Simulation summary

Mo [No. 229], W solute
functional: DFT-r2SCAN
remark: this method missed its lab check on differences between solutes
equilibrium Ea for diffusion via vacancies, from the ground-state site: 4.75 eV

Ta [No. 229], Ru solute
functional: PBEsol on r²SCAN geometries
remark: the same calculation in r2SCAN missed its lab check on differences between solutes
equilibrium Ea for diffusion via vacancies, from the ground-state site: 4.90 eV

W [No. 223], Cu solute
functional: optB86b-vdW on r²SCAN geometries
remark: the same calculation in r2SCAN missed its lab check on differences between solutes
equilibrium Ea for diffusion via vacancies, from the ground-state site: 6.32 eV

Nb [No. 229], W solute
functional: DFT-r2SCAN
remark: this method missed its lab check on differences between solutes
equilibrium Ea for diffusion via vacancies, from the ground-state site: 4.17 eV